Simulation summary

When BaMgAlGe2 [I-4m2, #119] is calculated with r²SCAN, the occupation n_4p per Ge atom is 3.6 and the occupied Ge 4p band centre relative to E_F is -2.35 eV.